crystal	system	method	remark	result
pair of neutral Tc and Rh atoms in vacuum	energies in the center-of-mass system, classical scattering by the repulsive branch of the lowest state identified	scalar-relativistic LDA	not checked against measurements	diffusion cross-section Q⁽¹⁾ at E = 100 eV 4.40 Å²; diffusion cross-section Q⁽¹⁾ at E = 300 eV 2.99 Å²; diffusion cross-section Q⁽¹⁾ at E = 1000 eV 1.78 Å²; diffusion cross-section Q⁽¹⁾ at E = 3000 eV 0.965 Å²
pair of neutral Rb atoms in vacuum	energies in the center-of-mass system, classical scattering by the repulsive branch of the lowest state identified	scalar-relativistic PBE0	not checked against measurements	diffusion cross-section Q⁽¹⁾ at E = 100 eV 5.37 Å²; diffusion cross-section Q⁽¹⁾ at E = 300 eV 3.09 Å²; diffusion cross-section Q⁽¹⁾ at E = 1000 eV 1.55 Å²; diffusion cross-section Q⁽¹⁾ at E = 3000 eV 0.813 Å²
an isolated pair of neutral K and Os atoms	lowest electronic state found, classical scattering by the repulsive part of the potential, by centre-of-mass energy	scalar-relativistic ωB97M-V	not checked against measurements	diffusion cross-section Q⁽¹⁾ at E = 100 eV 4.21 Å²; diffusion cross-section Q⁽¹⁾ at E = 300 eV 2.65 Å²; diffusion cross-section Q⁽¹⁾ at E = 1000 eV 1.46 Å²; diffusion cross-section Q⁽¹⁾ at E = 3000 eV 0.762 Å²
pair of neutral Br and Ba atoms in vacuum	energies in the center-of-mass system, classical scattering by the repulsive branch of the lowest state identified	scalar-relativistic r²SCAN	not checked against measurements	diffusion cross-section Q⁽¹⁾ at E = 100 eV 5.70 Å²; diffusion cross-section Q⁽¹⁾ at E = 300 eV 3.44 Å²; diffusion cross-section Q⁽¹⁾ at E = 1000 eV 1.84 Å²; diffusion cross-section Q⁽¹⁾ at E = 3000 eV 0.962 Å²
an isolated pair of neutral Si and Hf atoms	lowest electronic state found, classical scattering by the repulsive part of the potential, by centre-of-mass energy	scalar-relativistic Hartree-Fock	not checked against measurements	diffusion cross-section Q⁽¹⁾ at E = 100 eV 4.01 Å²; diffusion cross-section Q⁽¹⁾ at E = 300 eV 2.42 Å²; diffusion cross-section Q⁽¹⁾ at E = 1000 eV 1.23 Å²; diffusion cross-section Q⁽¹⁾ at E = 3000 eV 0.625 Å²
an isolated pair of neutral Mn and Hg atoms	lowest electronic state found, classical scattering by the repulsive part of the potential, by centre-of-mass energy	scalar-relativistic MP2	not checked against measurements	diffusion cross-section Q⁽¹⁾ at E = 100 eV 4.70 Å²; diffusion cross-section Q⁽¹⁾ at E = 300 eV 2.88 Å²
pair of neutral P and Br atoms in vacuum	energies in the center-of-mass system, classical scattering by the repulsive branch of the lowest state identified	scalar-relativistic ωB97M-V	not checked against measurements	diffusion cross-section Q⁽¹⁾ at E = 100 eV 3.76 Å²; diffusion cross-section Q⁽¹⁾ at E = 300 eV 2.14 Å²; diffusion cross-section Q⁽¹⁾ at E = 1000 eV 1.05 Å²; diffusion cross-section Q⁽¹⁾ at E = 3000 eV 0.491 Å²
pair of neutral He and Al atoms in vacuum	energies in the center-of-mass system, classical scattering by the repulsive branch of the lowest state identified	scalar-relativistic ωB97M-V	not checked against measurements	diffusion cross-section Q⁽¹⁾ at E = 100 eV 1.11 Å²; diffusion cross-section Q⁽¹⁾ at E = 300 eV 0.451 Å²; diffusion cross-section Q⁽¹⁾ at E = 1000 eV 0.133 Å²; diffusion cross-section Q⁽¹⁾ at E = 3000 eV 0.0380 Å²